Simulation summary

At the HSE06 ΔSCF on r2SCAN geometries level, the metal atom (of those within 4 Å) whose 1s level changes most at an O vacancy (charge +2) in amorphous Ga-Zn oxide (Ga:Zn = 5:1) (remark: not checked against measurements; a learned potential made the glass; without the cell's charged background, about 0.2 eV higher per unit of positive charge; some sites include a lasting rearrangement of the glass) shows a mean Ga 2p core-level binding-energy shift over 28 Ga sites (relative to the Ga mean in the defect-free film) of 0.53 eV, a minimum Ga 2p core-level binding-energy shift over 28 Ga sites (relative to the Ga mean in the defect-free film) of -0.20 eV, an Eb(Ga 2p, highest of 28 Ga sites) − Eb(Ga 2p, defect-free film mean) of 1.29 eV, a Ga 2p BE shift vs. the defect-free film's Ga mean (average of the 22 sites with 4 O as bonded neighbors) of 0.60 eV and a Ga 2p BE shift vs. the defect-free film's Ga mean (average of the 5 sites with 5 O as bonded neighbors) of 0.09 eV.

At the r2SCAN ΔSCF level, a Ga atom (neighbours O at 1.86, 1.89, 2.01 and 2.17 Å; H at 1.62 Å; nearest metal In at 3.28 Å; 1.62 Å from the defect) at an O vacancy holding one H (charge -1; as H on metal; the missing O was bonded to 2 In and 2 Ga; nearest metals Ga at 1.8 Å, In at 2.4 Å, Ga at 2.5 Å, In at 3.1 Å and In at 3.3 Å) in amorphous In-Ga-Zn-O (In:Ga:Zn = 2:3:1) (remark: not checked against measurements; a learned potential made the glass; it may ionize in a larger cell; metals trap two of the electrons, and in HSE06 such forms are almost never as stable as charge +1; without the cell's charged background, about 0.2 eV higher per unit of positive charge) shows a Ga 2p chemical shift in binding energy, referenced to the average of all Ga sites in the defect-free film of 0.16 eV.

According to HSE06 ΔSCF on r2SCAN geometries, a Ga atom (with a share of the trapped electrons; neighbours O at 1.86, 1.87 and 1.99 Å; nearest metal In at 2.64 Å; 4.09 Å from the defect) at interstitial H (charge -1; as a hydroxyl; nearest metals In at 2.5 Å, Ga at 2.6 Å, In at 2.6 Å, In at 2.7 Å and In at 3.3 Å) in amorphous indium-gallium oxide (2:1 In:Ga) (remark: not checked against measurements; a learned potential made the glass; metals trap two of the electrons, and in HSE06 such forms are almost never as stable as charge +1; without the cell's charged background, about 0.2 eV higher per unit of positive charge) has a Ga 2p chemical shift in binding energy, referenced to the average of all Ga sites in the defect-free film of -0.91 eV.

According to r2SCAN ΔSCF, a Ga atom (with a share of the trapped electrons; neighbours O at 1.85, 1.86 and 1.94 Å; nearest metal Ga at 2.31 Å; 1.98 Å from the defect) at an O vacancy holding one H (charge -1; as H on metal; the missing O was bonded to 2 Ga and 1 Zn; nearest metals Ga at 1.4 Å, Ga at 2.0 Å, Zn at 2.0 Å, Ga at 3.3 Å and Ga at 3.5 Å) in amorphous gallium-zinc oxide (1:1 Ga:Zn) (remark: not checked against measurements; a learned potential made the glass; metals trap two of the electrons; includes a lasting rearrangement of the glass; without the cell's charged background, about 0.2 eV higher per unit of positive charge) has a Ga 2p chemical shift in binding energy, referenced to the average of all Ga sites in the defect-free film of -0.61 eV.